With ωB97M-V//ωB97X-D3(BJ), we obtain for dissociative electron ionisation of an isolated HNiPr2 molecule into (CH3)2CHNHC(CH3)2⁺, atomic hydrogen and 2 outgoing electrons (parent molecule: diisopropylamine) a minimum energy thermochemically required for the reaction at 0 K of 8.56 eV.
With r²SCAN, we obtain for a Zn atom (bonded to 4 O; 3.11 Å from the defect) at interstitial H (charge -1; as H on metal; nearest metals Ga at 1.6 Å, Zn at 2.0 Å, Zn at 2.8 Å, Zn at 2.9 Å and Zn at 3.1 Å) in Ga-Zn-O in the amorphous phase (Ga:Zn at. ratio 1:5) (remark: not checked against measurements; a learned potential made the glass; usually not the lowest form at this charge; includes a lasting rearrangement of the glass; without the cell's charged background, about 0.2 eV higher per unit of positive charge; with the core hole its sign may differ) an initial-state Zn 1s binding energy relative to the average for zinc in the defect-free film of -0.18 eV and an initial-state ΔBE(Zn 1s) vs. the same atom without the defect of 0.11 eV.